## KSiBO4 (P31c, trigonal), gap: HSE06, wavelength: 193, thickness: 500
PBE with spin-orbit coupling, by independent particles and with the shift to HSE06's gap, at 193 nm results
SOC-included sub-direct-gap refractive index at 193 nm: 1.73
Δn at 193 nm (with SOC, for hν < direct Eg): 0.001